First-principles data

Within r2SCAN+rVV10, W₄Pt₃ (space group I4mm) (remark: doubtful: it includes the strain energy of another functional's geometry) is found to have an enthalpy of formation of -0.07 eV per atom.
Within PET-MAD-S 1.6 (machine-learned potential), stannite CuZn₂GaS₄ is found to have an enthalpy of formation of -0.88 eV per atom.
Within Stillinger-Weber (force field), HgZn₃S₄ (space group P-4m2) ((001) biaxial strain, ε = -1.2%) is found to have a mean atomic volume of 20.8 Å3/atom.
Within PW91, GeZrN₂ (space group P-6m2) (remark: doubtful) is found to have a DOS within ~0.2 eV of E_F of 0.228 states/eV per atom.
Within DFT-HSE06, a two-dimensional (2D) nanosheet of aluminum nitride (+0.8% in-plane biaxial strain) is found to have an EA of 2.19 eV.
Within PET-OMAD-S (machine-learned potential), TiWN₂ (space group R-3m) (at 4.5 gigapascals) is found to have a mean atomic volume of 9.5 Å3/atom.
Within MACE-MPA-0 (machine-learned potential), HfWMo₂N₄ (space group P3m1) (remark: without LO-TO splitting) is found to have a highest Γ-point phonon frequency of 565 cm⁻¹.
GeSSe (space group P3m1) was studied in PET-OMat-S+D3(BJ) (machine-learned potential) (remark: without LO-TO splitting), where its highest Γ-point phonon frequency equals 348 cm⁻¹.